tetragonal Sn<sub>5</sub>SbTe<sub>4</sub> (space group I4/mmm, #139) by r2SCAN+rVV10 -> volume 31.1 Å3/atom